DFT results

Zn₃AsP (P2₁/m) by r²SCAN => electron density-of-states effective mass 0.28 m_e, effective density of states in the conduction band at room temperature 3.6e+18 cm^-3, energy difference between the first and second conduction bands 0.48 eV, effective mass of holes 0.27 m_e, effective hole mass for density of states calculations 0.69 m_e, valence-band effective DOS at room temperature 1.4e+19 cm^-3
19H-SiC (P3m1) by r²SCAN => electron density-of-states effective mass 0.90 m_e, effective density of states in the conduction band at room temperature 2.1e+19 cm^-3, energy difference between the first and second conduction bands 0.06 eV, effective mass of holes 1.6 m_e, effective hole mass for density of states calculations 2.2 m_e, valence-band effective DOS at room temperature 8.4e+19 cm^-3; vs experiment: SiC (phase not stated): hole mass = 1 m_e
double perovskite La₂MnTiO₆ by r2SCAN+U => electron density-of-states effective mass 5.2 m_e, effective density of states in the conduction band at room temperature 2.9e+20 cm^-3, CB1–CB2 separation within the CBM spin channel 0.00 eV, effective mass of holes 11 m_e, effective hole mass for density of states calculations 10 m_e, valence-band effective DOS at room temperature 7.9e+20 cm^-3
RbNa2NpO5 (Immm) by r²SCAN => electron density-of-states effective mass 36 m_e, effective density of states in the conduction band at room temperature 5.5e+21 cm^-3, energy difference between the first and second conduction bands 0.68 eV, effective mass of holes 2.8 m_e, effective hole mass for density of states calculations 2.8 m_e, valence-band effective DOS at room temperature 1.2e+20 cm^-3